Calculated properties

| compound | system | method | remark | result |
|---|---|---|---|---|
| α-cristobalite SiO2 cut along the (101) plane and hydroxylated to 4.9 Q³ Si–OH groups per nm² | etch step (*O)Si(CH3)3 + HF(g) + NH3(g) → *OH + NH3(g) + SiF(CH3)3(g) (HF breaking the last Si-O back bond, with NH3 as the proton's relay), 1.63 nm² cell | HSE06-D3(BJ)//r2SCAN+rVV10 | other bonds change too; the saddle covers only a later part of the step | calculated gap of the thin slab with its surface states (at the transition state) 4.96 eV |
| F-Si(100) surface (2×1, 1 F on each dimer atom) | etch step (*Si)2(*SiF)SiF + F2(g) → (*Si)(*SiF)SiF2 + *SiF (F2 breaking the Si-Si back bond; biaxially strained by +2%), 1.23 nm² cell | HSE06-D3(BJ)//r2SCAN+rVV10 | its k-points omit Γ, so the gap may be too wide | calculated gap of the thin slab with its surface states (before the step) 1.85 eV; highest occupied level of the slab (before the step, relative to vacuum) -7.24 eV; lowest unoccupied level of the slab (before the step, relative to vacuum) -5.39 eV; calculated gap of the thin slab with its surface states (after the step, with any gaseous product gone) 2.05 eV; highest occupied level of the slab (after the step, with any gaseous product gone, relative to vacuum) -7.39 eV; lowest unoccupied level of the slab (after the step, with any gaseous product gone, relative to vacuum) -5.34 eV |